DFT (PBEsol) run on Be9N2O6 (No. 194) finished: ΔH_f = -2.3 eV per atom
AMSET, without screening, in r²SCAN with spin-orbit coupling run on Ga2InRu (No. 14), temperature: 300, carriers: holes, doping: 19 finished: hole mobility at room temperature (AMSET) = 224 cm² V⁻¹ s⁻¹, thermoelectric power from AMSET for 10¹⁹ holes/cm³ at room temperature = 270 μV K⁻¹, AMSET-calculated p-type power factor maximized over carrier concentration at room temperature = 23.7 μW/(cm K²)